Calculated properties

According to RPBE//rev-vdW-DF2, atomic silicon adsorbed as a layer on Al-terminated θ-CuAl2(001) (in-plane cell area 1.46 nm²) (remark: not checked against measurements; the surface itself rearranges) has an average formation energy per adsorbed species at 10.9 per square nanometre, relative to SiH4 and H2 in the gas phase of 0.19 eV. According to optB88-vdW//rev-vdW-DF2, C5H5 adsorbed on Ir(211) (in-plane cell area 1.82 nm²) (remark: not checked against measurements) has an average formation energy per adsorbed species at 0.5 per square nanometre, relative to CH4 and H2 in the gas phase of 3.27 eV, an average formation energy per adsorbed species at 1.1 per square nanometre, relative to CH4 and H2 in the gas phase of 3.30 eV, an average formation energy per adsorbed species at 1.6 per square nanometre, relative to CH4 and H2 in the gas phase of 3.44 eV, an average formation energy per adsorbed species at 2.2 per square nanometre, relative to CH4 and H2 in the gas phase of 3.52 eV, an average formation energy per adsorbed species at 2.7 per square nanometre, relative to CH4 and H2 in the gas phase of 3.82 eV and an average formation energy per adsorbed species at 3.3 per square nanometre, relative to CH4 and H2 in the gas phase of 4.15 eV. At the rev-vdW-DF2 level, an adlayer of atomic Si on Si-terminated C49-TiSi2(021) (axes a < c < b) (1.36 nm² cell) (remark: not checked against measurements; at best metastable in rev-vdW-DF2) shows an average formation energy per adsorbed species at 14.7 per square nanometre, relative to SiH4 and H2 in the gas phase of -0.20 eV and an average formation energy per adsorbed species at 18.4 per square nanometre, relative to SiH4 and H2 in the gas phase of -0.02 eV. At the r2SCAN+rVV10//rev-vdW-DF2 level, a layer of adsorbed CH on silicon-terminated TaSi2 (10-12) (in-plane cell area 1.53 nm²) (remark: not checked against measurements; the surface itself rearranges) shows an average formation energy per adsorbed species at 7.9 per square nanometre, relative to CH4 and H2 in the gas phase of 1.25 eV, an average formation energy per adsorbed species at 9.8 per square nanometre, relative to CH4 and H2 in the gas phase of 1.38 eV and an average formation energy per adsorbed species at 10.5 per square nanometre, relative to CH4 and H2 in the gas phase of 1.41 eV. At the rev-vdW-DF2 level, the nickel (111) surface with adsorbed NH2 (in-plane cell area 0.85 nm²) (remark: not checked against measurements) shows an average formation energy per adsorbed species at 9.4 per square nanometre, relative to NH3 and H2 in the gas phase of -0.24 eV. According to rev-vdW-DF2, a layer of adsorbed CHC on silicon-terminated NbSi2 (10-12) (in-plane cell area 1.53 nm²) (remark: not checked against measurements; the surface itself rearranges; at best metastable in rev-vdW-DF2; lies above a mixture of thinner and denser layers in rev-vdW-DF2) has an average formation energy per adsorbed species at 11.7 per square nanometre, relative to CH4 and H2 in the gas phase of 3.42 eV. At the RPBE//rev-vdW-DF2 level, Br/HfSi(210) (atomic adlayer, Si-terminated substrate, b < c < a) (in-plane cell area 1.07 nm²) (remark: not checked against measurements) shows a mean reaction energy per adsorbate for forming the adlayer from Br2(g), at 0.9 nm⁻² of -1.97 eV, a mean reaction energy per adsorbate for forming the adlayer from Br2(g), at 1.9 nm⁻² of -1.95 eV, a mean reaction energy per adsorbate for forming the adlayer from Br2(g), at 2.8 nm⁻² of -1.91 eV, a mean reaction energy per adsorbate for forming the adlayer from Br2(g), at 3.7 nm⁻² of -1.89 eV, a mean reaction energy per adsorbate for forming the adlayer from Br2(g), at 5.6 nm⁻² of -1.63 eV and a mean reaction energy per adsorbate for forming the adlayer from Br2(g), at 6.5 nm⁻² of -1.52 eV. According to rev-vdW-DF2, an adlayer of dmap on Si-terminated NiSi2(111) (1.54 nm² cell, dmap: 1-dimethylamino-2-propoxide) (remark: not checked against measurements) has an E_form per adsorbate (average), coverage 4.6 nm⁻², gas-phase references CH4, H2O, NH3 and H2 of 3.63 eV.